Computed values

In$_{2}$Ga$_{2}$PSb$_{3}$ (P3m1) / r²SCAN / enthalpy of formation -0.17 eV per atom
Y$_{3}$Ag$_{2}$Ga (P4/mmm) / rev-vdW-DF2 / enthalpy of formation -0.45 eV per atom
Zr$_{4}$RuPd (P4/mmm) / HSE / enthalpy of formation -0.54 eV per atom
Al$_{3}$GaS$_{2}$Se$_{4}$ (Cm) / r2SCAN+D4 (remark: doubtful: it includes the strain energy of another functional's geometry) / enthalpy of formation -0.96 eV per atom
HfNbCSb (P6$_{3}$mc) / r²SCAN / enthalpy of formation -0.70 eV per atom
RbB$_{3}$S$_{5}$ (P1) / r2SCAN+SOC / enthalpy of formation -0.77 eV per atom
rubidium hexafluorohafnate (Fm$\bar{3}$m) / HSE / enthalpy of formation -3.57 eV per atom
CaLiSn (I4/mmm) / HSE / enthalpy of formation -0.49 eV per atom
SrPd$_{2}$SnP (I4mm) / r²SCAN / enthalpy of formation -0.80 eV per atom
SrLaAu$_{2}$P$_{2}$ (P$\bar{3}$m1) / PET-OMAD-S (machine-learned potential) / enthalpy of formation -1.01 eV per atom
K2MnCl5Br (I4mm) / GGA-PBEsol / enthalpy of formation -1.45 eV per atom
Mg2Hg2SeTe3 (P-4m2) / HSE / enthalpy of formation -0.66 eV per atom
RuAu (P4/nmm) / PET-OMat-S (machine-learned potential) / enthalpy of formation 0.17 eV per atom
MgAgZn (P-6m2) / AM05 / enthalpy of formation -0.13 eV per atom
Sc$_{3}$HfZr$_{2}$P$_{6}$ (C2/m) / MACE-MPA-0 (machine-learned potential) / enthalpy of formation -1.45 eV per atom
NiPd$_{2}$In$_{3}$ (P$\bar{3}$m1) / r2SCAN+rVV10 / enthalpy of formation -0.41 eV per atom